Computed values

r2SCAN gives Gd2(CN2)3 (R-3c) a splitting between the top valence band and the next same-spin band of 0.00 eV.
r2SCAN+U gives Sc2HfVO6 (R3, no. 146) a splitting between the top valence band and the next same-spin band of 0.01 eV.
r2SCAN+rVV10 gives RbHgUCl6 (P-31c, no. 163) a splitting between the top valence band and the next same-spin band of 0.01 eV.
r2SCAN+U gives Mn3VO8 (Cmc21) a splitting between the top valence band and the next same-spin band of 0.00 eV.
r2SCAN gives Th4CmO10 (I4/mmm, no. 139) a splitting between the top valence band and the next same-spin band of 0.08 eV.
r2SCAN+U+rVV10 predicts that K2TiCl4F (P4/mmm, no. 123) has a splitting between the top valence band and the next same-spin band of 1.55 eV.
r2SCAN predicts that Ba3Tc2O7 (I4/mmm, no. 139) has a splitting between the top valence band and the next same-spin band of 0.00 eV.
r2SCAN gives Ba2CaNpO6 (P21/c, no. 14) a splitting between the top valence band and the next same-spin band of 0.00 eV and a separation of the valence-band edges of the two spin channels of 0.69 eV.